Calculated properties

Crystal & Space group & System & Functional & Surface formation energy [J/m^2] \\
\hline
NbGa2Al & I-4m2 & (001) surface & r²SCAN & 1.76 \\
Sr3PbGa2Ta2O12 & R-3 & (10-11) facet, same orientation, cut at a different position & r²SCAN & 1.20 \\
MgHf3N4 (magnesium hafnium nitride) & P63/mmc & (10-10) facet & r²SCAN & 1.96 \\
Ta3Nb intermetallic & Fm-3m & (331) facet & r²SCAN+rVV10 & 2.98 \\